β-Si3N4(0001) with 6.0 NH2 and 6.0 NH per nm², band of the antisymmetric Si-N stretch of N bonded to Hf and two Si (one mode per cell) at the reacting site before the step N-HfCl2(NH2)* + NH3 → N-HfCl(NH2)2* + HCl (earlier: HfCl4 binds at N-H and loses Cl as HCl, then NH3 replaces the grafted group's Cl with NH2, releasing HCl), 1.5 nm² cell
functional: DFT (PBEsol)
remark: not checked against measurements
infrared intensity (per cell, field normal to the surface): 37 km/mol

(101) surface of α-cristobalite SiO2 with 4.9 Q³ silanols/nm², band of the bend of CH bonded to two C and Ru (mixed with the C-C stretch of CH bonded to two C and Ru; the highest in wavenumber of 3 such; 2 modes per cell) at the reacting site before the step O-Ru(EtCp)* + N2H4 → O-Ru(NHNH2)* + EtCpH (earlier: Ru(EtCp)(dmpd) binds at O-H and loses dmpd as Hdmpd; dmpd = 2,4-dimethylpentadienyl), cell covering 1.6 square nanometres
functional: DFT (PBEsol)
remark: not checked against measurements; another conformer than in r2SCAN+rVV10
infrared intensity (per cell, field normal to the surface): 1.1 km/mol